Crystal; Symmetry; Functional; Remark; Formation energy per atom [eV per atom]
Li2MgCdBiSb; Pmm2; AM05; doubtful: it includes the strain energy of another functional's geometry; -0.4
ilmenite-type CuO3V; #148; r2SCAN; -; -1.9
monoclinic Ba2BiO6Sb; -; LDA; doubtful: it includes the strain energy of another functional's geometry; -2.4
Si9Ge3N16; P1; LDA; doubtful: it includes the strain energy of another functional's geometry; -1.2